Simulation summary

SCAN predicts that tetragonal Ga2AlP2As [I-4m2, No. 119] (at 4 GPa) has an average volume per atom of 20 Å³/atom.

DFT-PBEsol gives half-Heusler ScPtBi an average volume per atom of 22 Å³/atom.

DFT-HSE06 predicts that cubic Hf3As4 [I-43d, No. 220] has an average volume per atom of 19 Å³/atom.

DFT-r2SCAN predicts that rhombohedral KLi2As [R-3m, No. 166] has an average volume per atom of 24 Å³/atom.